First-principles data

With PBEsol, we obtain for In_Zn in ZnPtSr (space group P6_3/mmc, hexagonal) (1 out of 8) (remark: doubtful) a density of states within about 0.4 eV of the Fermi level of 0.380 states/eV per atom.
Calculations on InAg6Ba2 (space group P-3m1, trigonal) with r2SCAN yield a density of states within about 0.4 eV of the Fermi level of 0.404 states/eV per atom, an elastic constant C11 of 58.67 GPa, an elastic constant C12 of 38.49 GPa, an elastic constant C13 of 47.25 GPa and an elastic constant C44 of 23.34 GPa.
With r2SCAN, we obtain for a neutral O interstitial in Ag3GaBi3S8 (space group R-3m) (30-atom cell) a density of states within about 0.4 eV of the Fermi level of 0.272 states/eV per atom.
With PBEsol, we obtain for a neutral In vacancy in Ta4InC2As (space group P-6m2) (32-atom cell) a density of states within about 0.4 eV of the Fermi level of 0.379 states/eV per atom.